PBEsol+SOC gives LaFe2Ge (P63/mmc) a net magnetic moment of 0.61 μB/atom. hybrid DFT (HSE06) predicts that DyIrAl2 (Cmcm) (on the lattice of DyNiAl2) has a net magnetic moment of 1.37 μB/atom. DFT (r2SCAN) predicts that U3O8 (Cmmm) (started as C222) has a net magnetic moment of 0.18 μB/atom. MS-B86bl predicts that Al2IrCrO8 (Cmmm) has a net magnetic moment of 0.21 μB/atom. rMS-RPBEl predicts that NpB2 (P6/mmm) has a net magnetic moment of 0.00 μB/atom. Measurements on it find a saturation moment per atom of 0.1 μB (AlB2 type, approximate, magnetization). DFT (LDA) gives Mn4N (Pm-3m) (-1.5% biaxial strain in the (110) plane) a net magnetic moment of 0.33 μB/atom. Experimentally, unstrained Mn4N (Pm-3m) has a saturation moment per atom of 0.2 μB. DFT (PBEsol) gives Ba2CoZnN2 (Pmmm) a net magnetic moment of 0.00 μB/atom. TM gives MgCo2AsP (Fmm2) (Fmm2 order) a net magnetic moment of 0.21 μB/atom. DFT (PBEsol) gives TiMnSe4 (C2/m) a net magnetic moment of 0.50 μB/atom. MGGAC predicts that Mn2Ga3 (P4/m) (spins alternating (001) planes) has a net magnetic moment of 0.00 μB/atom. BEEF-vdW gives HfZrCoSi2 (I-4m2) a net magnetic moment of 0.24 μB/atom. DFT (PBEsol) predicts that Fe5CoNi2 (I4/mmm) (+2% biaxial strain in the (001) plane, other dimensions held) has a net magnetic moment of 1.95 μB/atom.